Computed values

Task: estimate the r²SCAN, for the best-conducting or the mean polarisation result for Ta11W5 in Pm (remark: above a zero of ε1 at 1.86 eV that is too damped to count).
Answer: lowest plasmon excitation energy (polarization-averaged or polarized along the best-conducting direction) 23.39 eV

Task: estimate the r²SCAN, for the best-conducting or the mean polarisation result for Ta6Nb5Rh in Immm (remark: above a zero of ε1 at 3.90 eV that is too damped to count).
Answer: lowest plasmon excitation energy (polarization-averaged or polarized along the best-conducting direction) 14.17 eV

Task: estimate the r²SCAN, for the best-conducting or the mean polarisation result for Th2SeI2 in R-3m (remark: above a zero of ε1 at 2.01 eV that is too damped to count).
Answer: lowest plasmon excitation energy (polarization-averaged or polarized along the best-conducting direction) 15.87 eV

Q: What does r²SCAN, for the best-conducting or the mean polarisation give for GaTi3N2 in P63/mmc (wavelength: 633, thickness: 10) (remark: above a zero of ε1 at 0.34 eV that is too damped to count)?
A: The lowest plasmon excitation energy (polarization-averaged or polarized along the best-conducting direction) is 15.32 eV.

Q: What does r²SCAN, for the best-conducting or the mean polarisation give for Fe2Co2Al7 in C2/m (remark: above a zero of ε1 at 0.75 eV that is too damped to count)?
A: The lowest plasmon excitation energy (polarization-averaged or polarized along the best-conducting direction) is 18.56 eV.

Q: What does PBEsol, for the best-conducting or the mean polarisation give for Er3InN in Pm-3m (wavelength: 555, thickness: 200)?
A: The lowest plasmon excitation energy (polarization-averaged or polarized along the best-conducting direction) is 0.72 eV and the photon energy at which the interband ε2 reaches 1 for the best-conducting or the mean polarization is 1.01 eV.

Task: estimate the r²SCAN+rVV10, for the best-conducting or the mean polarisation result for Ca5Au4 in P21/c (remark: above a zero of ε1 at 3.24 eV that is too damped to count).
Answer: lowest plasmon excitation energy (polarization-averaged or polarized along the best-conducting direction) 9.03 eV

Task: estimate the r²SCAN, for the best-conducting or the mean polarisation result for Nb4InC2As in P-6m2 (remark: above a zero of ε1 at 1.00 eV that is too damped to count).
Answer: lowest plasmon excitation energy (polarization-averaged or polarized along the best-conducting direction) 20.78 eV

Q: What does r²SCAN, for the best-conducting or the mean polarisation give for FeCo5Al4 in P4/mmm (remark: above a zero of ε1 at 0.95 eV that is too damped to count)?
A: The lowest plasmon excitation energy (polarization-averaged or polarized along the best-conducting direction) is 18.46 eV.

Task: estimate the r²SCAN, for the best-conducting or the mean polarisation result for Dy3Co2Ga9 in Immm (remark: above a zero of ε1 at 0.45 eV that is too damped to count).
Answer: lowest plasmon excitation energy (polarization-averaged or polarized along the best-conducting direction) 14.84 eV

Task: estimate the r²SCAN, for the best-conducting or the mean polarisation result for Ti2SiC MAX phase (remark: above a zero of ε1 at 1.13 eV that is too damped to count).
Answer: lowest plasmon excitation energy (polarization-averaged or polarized along the best-conducting direction) 17.92 eV

Task: estimate the r²SCAN+rVV10, for the best-conducting or the mean polarisation result for Sn4Se4Br in I4/m.
Answer: lowest plasmon excitation energy (polarization-averaged or polarized along the best-conducting direction) 1.20 eV

Q: What does r²SCAN, for the best-conducting or the mean polarisation give for titanium nitride?
A: The lowest plasmon excitation energy (polarization-averaged or polarized along the best-conducting direction) is 2.74 eV.

Task: estimate the r²SCAN, for the best-conducting or the mean polarisation result for Ni2TaAl in Fm-3m (remark: above a zero of ε1 at 1.51 eV that is too damped to count).
Answer: lowest plasmon excitation energy (polarization-averaged or polarized along the best-conducting direction) 16.69 eV

Q: What does r²SCAN, for the best-conducting or the mean polarisation give for TmAg2In in Fm-3m (remark: above a zero of ε1 at 0.96 eV that is too damped to count)?
A: The lowest plasmon excitation energy (polarization-averaged or polarized along the best-conducting direction) is 11.98 eV.

Q: What does r²SCAN, for the best-conducting or the mean polarisation give for HoNiC2 in Amm2 (remark: above a zero of ε1 at 1.37 eV that is too damped to count)?
A: The lowest plasmon excitation energy (polarization-averaged or polarized along the best-conducting direction) is 16.79 eV.

Q: What does r²SCAN, for the best-conducting or the mean polarisation give for μ-Nb6Fe7 in R-3m (remark: above a zero of ε1 at 1.08 eV that is too damped to count)?
A: The lowest plasmon excitation energy (polarization-averaged or polarized along the best-conducting direction) is 9.86 eV.

Q: What does r²SCAN, for the best-conducting or the mean polarisation give for ScCu2Si2 in I4/mmm (remark: above a zero of ε1 at 0.96 eV that is too damped to count)?
A: The lowest plasmon excitation energy (polarization-averaged or polarized along the best-conducting direction) is 17.57 eV.

Q: What does r²SCAN, for the best-conducting or the mean polarisation give for CaAu6Bi2 in P3m1 (remark: above a zero of ε1 at 0.29 eV that is too damped to count)?
A: The lowest plasmon excitation energy (polarization-averaged or polarized along the best-conducting direction) is 11.16 eV.

Task: estimate the r²SCAN+rVV10, for the best-conducting or the mean polarisation result for Ta2Se in P63/mmc (remark: above a zero of ε1 at 1.69 eV that is too damped to count).
Answer: lowest plasmon excitation energy (polarization-averaged or polarized along the best-conducting direction) 21.93 eV

Q: What does r²SCAN, for the best-conducting or the mean polarisation give for NiCuSb2 in P-3m1?
A: The lowest plasmon excitation energy (polarization-averaged or polarized along the best-conducting direction) is 16.44 eV.

Q: What does r²SCAN, for the best-conducting or the mean polarisation give for La3Ag2Tl in P-3m1 (remark: above a zero of ε1 at 3.89 eV that is too damped to count)?
A: The lowest plasmon excitation energy (polarization-averaged or polarized along the best-conducting direction) is 10.88 eV.

Q: What does r²SCAN, for the best-conducting or the mean polarisation give for Fe13Ge2 in C2/m (wavelength: 633, thickness: 10) (remark: above a zero of ε1 at 2.56 eV that is too damped to count)?
A: The lowest plasmon excitation energy (polarization-averaged or polarized along the best-conducting direction) is 16.74 eV.

Q: What does r²SCAN, for the best-conducting or the mean polarisation give for Hf2NbSn in Cmcm (remark: above a zero of ε1 at 1.03 eV that is too damped to count)?
A: The lowest plasmon excitation energy (polarization-averaged or polarized along the best-conducting direction) is 18.16 eV.

Q: What does r²SCAN, for the best-conducting or the mean polarisation give for Bi4As3S in Pm (remark: above a zero of ε1 at 1.06 eV that is too damped to count)?
A: The lowest plasmon excitation energy (polarization-averaged or polarized along the best-conducting direction) is 16.66 eV.

Q: What does r²SCAN, for the best-conducting or the mean polarisation give for TmTaGe in P4/nmm (remark: above a zero of ε1 at 1.02 eV that is too damped to count)?
A: The lowest plasmon excitation energy (polarization-averaged or polarized along the best-conducting direction) is 17.40 eV.

Q: What does r²SCAN, for the best-conducting or the mean polarisation give for Hf2Ni2P3 in C2/m (remark: above a zero of ε1 at 0.63 eV that is too damped to count)?
A: The lowest plasmon excitation energy (polarization-averaged or polarized along the best-conducting direction) is 20.53 eV.

Task: estimate the r²SCAN, for the best-conducting or the mean polarisation result for La3IrSn in Pnma (remark: above a zero of ε1 at 0.17 eV that is too damped to count).
Answer: lowest plasmon excitation energy (polarization-averaged or polarized along the best-conducting direction) 12.15 eV

Q: What does r²SCAN, for the best-conducting or the mean polarisation give for Sc4Bi3Se in R-3m (remark: above a zero of ε1 at 0.76 eV that is too damped to count)?
A: The lowest plasmon excitation energy (polarization-averaged or polarized along the best-conducting direction) is 15.81 eV.

Q: What does r²SCAN, for the best-conducting or the mean polarisation give for CaMg2Cu9 in P63/mmc?
A: The lowest plasmon excitation energy (polarization-averaged or polarized along the best-conducting direction) is 9.03 eV.

Task: estimate the r²SCAN+rVV10, for the best-conducting or the mean polarisation result for HgSb2 in P-3m1 (remark: above a zero of ε1 at 1.04 eV that is too damped to count).
Answer: lowest plasmon excitation energy (polarization-averaged or polarized along the best-conducting direction) 14.53 eV

Task: estimate the r²SCAN, for the best-conducting or the mean polarisation result for SmAu2Si2 in I4/mmm (remark: above a zero of ε1 at 1.65 eV that is too damped to count).
Answer: lowest plasmon excitation energy (polarization-averaged or polarized along the best-conducting direction) 15.26 eV